Simulation summary

| Formula | Space group | Method | Remark | Formation energy [eV/atom] |
|---|---|---|---|---|
| Pd2Al | I4/mmm | r²SCAN | - | -0.81 |
| TiIr2In | P4/mmm | r2SCAN+rVV10 | - | -0.64 |
| ordered Sr0.375Ca0.625 | R-3m | PBEsol | - | 0.02 |
| Ta2NbW6Al3 | Immm | LDA | doubtful: it includes the strain energy of another functional's geometry | 0.14 |
| Pt2NiCu3 | C2/m | vdW-DF-C09 | doubtful: it includes the strain energy of another functional's geometry | -0.10 |
| Sc3Sb2S | P-3m1 | r²SCAN | - | -1.42 |
| CuFeCoSnGe | Pmma | vdW-DF2 | - | 0.12 |
| BaMgO2 | P4/nmm | HSE06 | - | -2.64 |
| NiAs-type IrSb | - | optPBE-vdW | doubtful: it includes the strain energy of another functional's geometry | -0.13 |
| Mn5Ge3 | Im-3m | rVV10 | - | 0.06 |
| Ti3V | Cmcm | PBEsol | - | 0.06 |
| ordered Hf0.5Zr0.5Si | P4/mmm | PET-OMAD-S (machine-learned potential) | - | -0.68 |
| Ti2NbMo3 | Amm2 | LDA | doubtful: it includes the strain energy of another functional's geometry | -0.12 |
| Lu2Sc2CS3 | Cmmm | PET-OMAD-S (machine-learned potential) | - | -1.63 |
| Ba2N2At | C2/c | PBEsol | - | -1.09 |
| ordered Hf0.5Ti0.5Ge2 | C2/m | PET-OMat-S (machine-learned potential) | - | -0.26 |
| NbCuTe2 | P21/m | SCAN+rVV10 | doubtful: it includes the strain energy of another functional's geometry | -0.37 |
| ordered Cd0.2Hg0.8Te | Imm2 | PBEsol | - | -0.19 |
| Mo2NiPd11Zn2 | I4/mmm | BEEF-vdW | - | -0.20 |
| Zr5Ge3N | P63/mcm | MS0 | doubtful: it includes the strain energy of another functional's geometry | -1.16 |
| Sc3GeS2 | P-3m1 | PET-OMat-S (machine-learned potential) | - | -1.52 |
| SnCdHg2S4 | I-4 | r²SCAN | - | -0.31 |
| Sc3IrO | R-3c | r²SCAN | - | -1.82 |
| Ba3CaMg | Cmcm | PBEsol | - | 0.03 |